We ran PBEsol on CuSn$_{2}$GaO$_{4}$ in C2/m, #12 (+3% uniaxial strain along [001], other dimensions held) (remark: without LO-TO splitting) and found that its highest zone-center phonon is 610 cm⁻¹.
When Ni$_{5}$Au in P4/mmm, #123 is calculated with r²SCAN, the magnetic moment is 0.58 μB per atom.
When cubic tin monotelluride (+2% uniaxial strain along [110]) is calculated with LDA, the energy relative to the unstrained cell is 2.325 meV/atom and the uniaxial stress, positive in tension is 1.225 GPa.
When Ga$_{6}$NP$_{4}$As in P3m1, #156 is calculated with PET-OMAD-S (machine-learned potential), the formation energy is -0.29 eV per atom.